Computed values

With r²SCAN, we obtain for Al3CaFe2 [P4/mmm, no. 123] a mean density of states in a window of roughly ±0.2 eV centred on E_F of 0.510 states/eV per atom, a DOS spin polarization near E_F of -31.73 % and a maximum site-projected spin moment of 2.411 Bohr magnetons.
Calculations on LiNa3O4Sr2 [Cm, no. 8] ((100) in-plane biaxial strain of -2%) with r²SCAN+D3(BJ)-ATM yield a calculated bandgap of 3.53 eV.
With PET-OMat-S (machine-learned potential), we obtain for BiCa3In6Sb2 [C2/m, no. 12] a volume of 28.1 Å^3/atom.
Calculations on AgAuBaMg2 [I4mm, no. 107] with HISS+SOC yield a volume of 26.4 Å^3/atom.